With r²SCAN+rVV10 and r²SCAN, we obtain for BaGa2SiSe6 (P1) (remark: signs depend on the cell's orientation) a piezoelectric charge coefficient d21 of 1.7 pC/N, a piezoelectric charge coefficient d22 of -5.0 pC/N, a piezoelectric charge coefficient d23 of 0.2 pC/N, a piezoelectric charge coefficient d24 of -4.1 pC/N, a piezoelectric charge coefficient d25 of -9.8 pC/N and a piezoelectric charge coefficient d26 of -4.4 pC/N.